{"compound": "fcc Cu(111) slab with one Ta adsorbate atom per surface supercell", "system": "periodic surface cell of 89 Å²", "method": "DFT (r2SCAN)", "average Cu–Ta bond length between deposited atoms and the substrate [Å]": 2.48}